Calculated properties

B3LYP-D4/C-PCM with no outer waters run on Al(OH)(H2O)5²⁺ (aq), singlet with an octahedral ligand arrangement finished: d(Al–OH) = 1.768 Å, distance from Al to the nearest coordinated water oxygen = 1.934 Å, longest Al–O(H2O) bond = 1.957 Å